DFT results

At the r2SCAN level, LiRhIn2 (space group #225) shows an integrated solar absorptance A_sol of an optically flat surface of 34 %, a quasi-static Q_LSPR (−ε1/ε2) at 633 nm of 0.05, a reflectance (633 nm) of 41 %, a visible light transmittance of a film 10 nm thick of 40 %, a polarization contrast in reflectance at 633 nm of 0 points and a plasma frequency anisotropy ωp,mid/ωp,max along the principal axes of 1.